| crystal | symmetry | system | functional | result |
|---|---|---|---|---|
| orthorhombic YTlBr4 | Cmmm | +1.5% uniaxial strain along [001] | DFT-PBEsol | largest Br–ligand distance in the first coordination shell 2.835 angstrom; average lateral strain -0.486 % |
| tetragonal BaCdMoWO8 | I-4 | - | PET-OMAD-S (machine-learned potential) | stiffness matrix element C11 117.1 GPa; stiffness matrix element C12 59.69 GPa; stiffness matrix element C13 58.58 GPa; stiffness matrix element C33 92.82 GPa; stiffness matrix element C44 -12.08 GPa |